DFT results

Task: estimate the r2SCAN+rVV10 result for the reaction Si-O + HCl → Si-Cl + H-O of one molecule with one Si-O bond in Al$_{2}$SiO$_{5}$ in non-crystalline form (at one 1.57 Å bond between the attacked Si (bonded to 4 O) and the leaving O (bonded to 1 Si and 1 Al, bond angle 134°), selected for its low transition state) (remark: this method missed its lab check on reaction energies; a learned potential made the glass; other bonds change too; the search is unsure in glasses with a metal; the attacked bond doesn't fully break; includes a lasting rearrangement of the glass).
Answer: Gibbs free energy of reaction at 25 °C with each gas at 1 bar 0.79 eV, Gibbs free energy of reaction at 400 °C with each gas at 1 bar 1.38 eV and Gibbs free energy of reaction at 900 °C with each gas at 1 bar 2.15 eV

Task: estimate the r2SCAN+rVV10 result for the reaction Si-Si + HBr → Si-Br + H-Si of one molecule with one Si-Si bond in amorphous SiC:H with a hydrogen content of 42 at.% (simulation cell Si$_{40}$C$_{44}$H$_{60}$) (one typical site, d(Si–Si) = 2.31 Å, attacked Si coordination 1 H + 2 C + 1 Si, leaving Si coordination 2 C + 2 Si, angles to the bond at the leaving atom 103°, 113°, 114°) (remark: this method missed its lab check on reaction energies; the glass is a bond-switching model).
Answer: Gibbs free energy of reaction at 25 °C with each gas at 1 bar 1.39 eV, Gibbs free energy of reaction at 400 °C with each gas at 1 bar 1.99 eV and Gibbs free energy of reaction at 900 °C with each gas at 1 bar 2.77 eV

Task: estimate the r2SCAN+rVV10 result for the reaction Si-O + HCl → Si-Cl + H-O of one molecule with one Si-O bond in amorphous SiO2 of ordinary density, built by bond switching (at one 1.63 Å bond picked for a low product, with the attacked Si bonded to 4 O, and the leaving O to 2 Si at an angle of 130° to the bond) (remark: this method missed its lab check on reaction energies; the glass is a bond-switching model).
Answer: Gibbs free energy of reaction at 25 °C with each gas at 1 bar 0.33 eV, Gibbs free energy of reaction at 400 °C with each gas at 1 bar 0.88 eV and Gibbs free energy of reaction at 900 °C with each gas at 1 bar 1.59 eV